Computed values

formula	space group	system	method	near-Fermi-level density of states (DOS, window half-width ≈ 0.4 eV) [states/eV per atom]
AgAl₉CuTi	P4mm	Cd-on-Al substitution (Cd_Al) (next to 8 Al, 2 Cu and 2 Ti), 1 in 36	r2SCAN meta-GGA	0.379
AlMgRh₂	Fm-3m	neutral C in an interstitial position (Cᵢ), 32-atom cell	MS-PBEl	0.269